formula; case; method; remark; result
amorphous Al2O3 with 7.2 OH per nm²; "reaction O-[C3H9Si]* + WOCl4 → O-WOCl3* + [C3H9Si]Cl at a full inhibitor layer of (dimethylamino)trimethylsilane (bound by SiMe3(NMe2) + H* → SiC3H9* + C2H7N; 2.7 per nm²), less one molecule per cell,, 1.11 nm² cell"; ωB97M-V//r2SCAN+rVV10; "not checked against measurements; one patch of a glass that a learned potential made; the slab has a lower form"; "transition-state level, with the zero of energy at the separated reactants -0.09 eV; ΔE‡ (from the adsorbed state) 1.34 eV; energy of the adsorbed products relative to the separated reactants -1.57 eV; reaction energy from the separated reactants to the separated products -0.90 eV"
bare Cu(111); reaction Mo(PhEt)2 → MoC8H10* + C8H10* (Mo(PhEt)2 = bis(ethylbenzene)molybdenum), 1.48 nm² cell, gas at 10 Pa; transition-state theory on r2SCAN+rVV10; "this method missed its lab check on sticking probabilities; a structure isn't fully relaxed; crowded by its periodic images; the adsorbed molecule is an ion; the path was followed in a higher electronic state; the saddle may be that of another motion; with estimated vibrations"; log10 of the one-way (forward) rate per site in s⁻¹ at 250 °C, with no reverse reaction -0.6
methylated amorphous SiO2 (a model of SiOCH), with 2.8 Si-CH3 and 1.4 OH per nm², carrying the product of O-H* + Ru(dmpd)2 → O-Ru(dmpd)* + Hdmpd; reaction Ru(dmpd)* + H2 → RuH* + Hdmpd, 1.45 nm² cell, gas at 10 Pa; transition-state theory on optB88-vdW//r2SCAN+rVV10; "not checked against measurements; one patch of a glass that a learned potential made; the precursor's own reaction is doubtful; the slab may have a lower form"; "Arrhenius-form activation energy for release of the gaseous product from the surface at 250 °C 3.55 eV; common logarithm of k_des in s⁻¹ for the volatile product at 250 °C -13.3"
bare WC(0001), ending in W; "reaction Ru(EtCp)2 → C14H17Ru* + H* (by C-H scission; Ru(EtCp)2 = bis(ethylcyclopentadienyl)ruthenium) at a full inhibitor layer of (dimethylamino)trimethylsilane (bound by SiMe3(NMe2) → SiC4H12N* + CH3*; 1.1 per nm²), 0.88 nm² cell, gas at 10 Pa"; transition-state theory on rev-vdW-DF2//r2SCAN+rVV10; "not checked against measurements; an unconfirmed saddle; assumes that the H is carried off; crowded by its periodic images; with estimated vibrations"; "log10 of the net rate per site in s⁻¹ at 150 °C, ignoring competing reactions 3.2; log10 of the net rate per site in s⁻¹ at 250 °C, ignoring competing reactions 2.4; log10 of the net rate per site in s⁻¹ at 350 °C, ignoring competing reactions 1.9"
bare Ru(0001) vs. bare amorphous Al2O3; initial uptake of tricarbonyl(2,3-dimethylbutadiene)ruthenium with no inhibitor, precursor at 10 Pa; transition-state theory on rev-vdW-DF2//r2SCAN+rVV10 (no better than guessing on published processes); "this method missed its lab check on sticking probabilities; first steps on ideal surfaces, not a film's selectivity; one patch of a glass that a learned potential made; the limits are for a further step that takes 1 s or no time; this approach missed its lab check on selectivity; uptake on Ru(0001) may be too high"; "lower bound on log10 of the Ru(0001)-to-bare-Al2O3 uptake rate ratio (150 °C) 0.7; lower bound on log10 of the Ru(0001)-to-bare-Al2O3 uptake rate ratio (250 °C) 1.8; lower bound on log10 of the Ru(0001)-to-bare-Al2O3 uptake rate ratio (350 °C) 2.5; upper limit of log10 of the precursor uptake rate on Ru(0001) divided by that on the bare Al2O3 surface at 150 °C 7.7; upper limit of log10 of the precursor uptake rate on Ru(0001) divided by that on the bare Al2O3 surface at 250 °C 7.3; upper limit of log10 of the precursor uptake rate on Ru(0001) divided by that on the bare Al2O3 surface at 350 °C 7.1"
TiN (100), bare; "MoCl5 adsorbed on a full inhibitor layer of imidazole (bound by imidazole → C3H3N2* + ½ H2; 3.9 per nm²), less one molecule per cell,, 1.78 nm² cell"; transition-state theory on optB88-vdW//r2SCAN+rVV10; "not checked against measurements; the inhibitors move aside, over an unknown barrier; with estimated vibrations"; "Arrhenius desorption activation energy of the intact molecule at 400 °C 4.24 eV; log10 of the molecular desorption rate constant in s⁻¹ at 250 °C -21.6; log10 of the molecular desorption rate constant in s⁻¹ at 400 °C -12.5; log10 of the molecular desorption rate constant in s⁻¹ at 550 °C -6.7"
4H-SiC(0001) with 1 ML of OH (one atop each surface Si); reaction O-H* + Mo(PhEt)2 → O-Mo(PhEt)(PhEt·H)* (Mo(PhEt)2 = bis(ethylbenzene)molybdenum), 0.98 nm² cell; HSE06-D3(BJ)//r2SCAN+rVV10; "r2SCAN+rVV10 missed its lab check on barriers; a lower path may exist; an electron probably moves on adsorption; crowded by its periodic images; on the hexagonally stacked one of this polytype's two terraces"; ΔE‡ (from the adsorbed state) 2.59 eV
bare Rh(111); "reaction MoO2Cl2 → MoO2Cl* + Cl* at a full inhibitor layer of butanethiol (bound by BuSH → C4H9S* + ½ H2; 7.0 per nm²), less one molecule per cell,, 0.99 nm² cell, gas at 10 Pa"; transition-state theory on r2SCAN+rVV10; "not checked against measurements; r2SCAN+rVV10's magnetism here may be an artefact; the product can fall back, so it assumes a further step that takes 1 s; the reference layer relaxed to a lower form; with estimated vibrations"; "log10 of the net rate per site in s⁻¹ at 250 °C, ignoring competing reactions -22.5; log10 of the net rate per site in s⁻¹ at 400 °C, ignoring competing reactions -20.4; log10 of the net rate per site in s⁻¹ at 550 °C, ignoring competing reactions -19.1"
Mo (110), bare; "(tert-butylimido)tris(dimethylamido)tantalum adsorbed on a full inhibitor layer of (dimethylamino)trimethylsilane (bound by SiMe3(NMe2) → SiC5H14N* + ½ H2; 2.0 per nm²), 1.54 nm² cell"; optB88-vdW//r2SCAN+rVV10; not checked against measurements; non-dissociative adsorption energy (negative if bound) -0.93 eV
amorphous HfO2 surface with an OH density of 6.7 nm⁻²; "reaction O-H* + HfCl4 → O-HfCl3* + HCl at a full inhibitor layer of FC6H4NH2 (bound by FC6H4NH2 + OH* → C6H5NF* + H2O; 3.3 per nm²), 1.19 nm² cell"; rev-vdW-DF2//r2SCAN+rVV10; "not checked against measurements; from a constrained structure, not a true saddle; one patch of a glass that a learned potential made; the top may be a constrained point on the way into the layer"; "transition-state level, with the zero of energy at the separated reactants -0.27 eV; ΔE_TS, inhibited minus uninhibited surface, each at its best site 1.05 eV"
Cu(111) (bare) versus SiOCH, represented by methylated amorphous SiO2 with 2.8 Si–CH3 and 1.4 OH per nm²; initial uptake of (1,3-cyclohexadiene)(methylcyclopentadienyl)iridium with no inhibitor, precursor at 10 Pa; transition-state theory on optB88-vdW//r2SCAN+rVV10 (no better than guessing on published processes); "r2SCAN+rVV10 missed its lab check on sticking probabilities; first steps on ideal surfaces, not a film's selectivity; one patch of a glass that a learned potential made; the limits are for a further step that takes 1 s or no time; the slab may have a lower form; this approach missed its lab check on selectivity"; "lower limit of log10 of the uptake-rate ratio Cu(111)/SiOCH at 350 °C 1.7; upper limit of the log10 uptake-rate ratio Cu(111)/SiOCH at 350 °C 3.5"
bare W(110); "reaction Ru(EtCp)2 → C14H17Ru* + H* (by C-H scission; Ru(EtCp)2 = bis(ethylcyclopentadienyl)ruthenium) at a full inhibitor layer of butanethiol (bound by BuSH → C4H9S* + ½ H2; 6.1 per nm²), less one molecule per cell,, 1.48 nm² cell, gas at 10 Pa"; transition-state theory on optB88-vdW//r2SCAN+rVV10; "not checked against measurements; an unconfirmed saddle; the reference layer relaxed to a lower form; with estimated vibrations"; "Arrhenius activation energy for reaction from the adsorbed state (250 °C) 1.23 eV; log10 of the rate constant from the adsorbed state in s⁻¹ at 250 °C 0.8; log10(k_−1/s⁻¹) for the reverse step at 250 °C 8.7; decadic logarithm of the reaction probability per incident molecule at 250 °C -10.9"
H-capped germanium (100)-(2×1) surface, one H on each atom of the dimers; reaction MoO2Cl2 → MoO2Cl* + Cl*, 1.28 nm² cell; optB88-vdW//r2SCAN+rVV10; "r2SCAN+rVV10 missed its lab check on barriers; a lower path may exist"; "ΔE‡ (from the adsorbed state) 1.55 eV; transition-state level, with the zero of energy at the separated reactants 1.02 eV"
Ru (0001), bare; "reaction CH3O3S* + H2O → MeSO3H + OH* at a full inhibitor layer of methanesulfonic acid (bound by MeSO3H → CH3SO3* + ½ H2; 5.7 per nm²), 1.57 nm² cell"; r2SCAN+rVV10; "this method missed its lab check on layers' densities and losses; the reference surface relaxed to a lower form"; "energy of the adsorbed products relative to the separated reactants 0.18 eV; reaction energy from the separated reactants to the separated products 1.33 eV; energy cost of desorbing the volatile by-product 1.16 eV"
H-capped silicon (100)-(2×1) surface, one H on each atom of the dimers; bis(tert-butylimido)bis(dimethylamido)molybdenum adsorbed, 2.36 nm² cell; transition-state theory on HSE06-D3(BJ)//r2SCAN+rVV10; not checked against measurements; "log10 of the molecular desorption rate constant in s⁻¹ at 150 °C 10.7; log10 of the molecular desorption rate constant in s⁻¹ at 250 °C 12.4"
OH-terminated wz-CoO(0001), 5.7 bridge-bonded OH per nm², a model for cobalt's native oxide; "reaction Mo(PhEt)2 → C16H19Mo* + H* (by C-H scission; Mo(PhEt)2 = bis(ethylbenzene)molybdenum), 1.40 nm² cell, gas at 10 Pa"; transition-state theory on optB88-vdW//r2SCAN+rVV10; "r2SCAN+rVV10 missed its lab check on sticking probabilities; a lower path may exist; a spin crossing wasn't calculated; a structure isn't fully relaxed; this method nearly closes the oxide's gap; with estimated vibrations"; log10 of the rate constant from the adsorbed state in s⁻¹ at 250 °C -1.0